First-principles data

GaAs, Si_As-Si_As complex, charge -1, spin 1/2, about C2v symmetry, nucleus: Si with 4 Ga at 2.38 to 2.44 Å, part of the defect and with the most spin, mean of 2 alike by DD-PBE0 on HSE06 geometries (remark: probably depends on the cell's size) → Voronoi atomic spin population ρ 0.118 electrons
wurtzite ZnO (P63mc), S on O's site next to a vacancy of Zn, charge +1, spin 1/2, about C1 symmetry, nucleus: Zn with 4 O at 1.94 to 1.98 Å, 3.57 Å from the atom with the most spin by PBEsol on HSE06 geometries → Voronoi atomic spin population ρ 0.011 electrons